Simulation summary

PBEsol run on In2GaAlS6 (P-6m2), at 2 GPa finished: lowest optical phonon at the zone centre (negative if imaginary) = -122.7 cm⁻¹
PET-OMat-S (machine-learned potential) run on AsBeLi (P4/nmm), +1% uniaxial strain along [100] finished: lowest optical phonon at the zone centre (negative if imaginary) = 120.1 cm⁻¹